Computed values

| crystal | symmetry | system | theory | relative energy vs. the Pm ordering with 67% heteroatomic pairs [meV per atom] |
|---|---|---|---|---|
| Sn2Ge2SeS2Te | Pm | Pm order with 44% unlike pairs | DFT-PBEsol | -2.295 |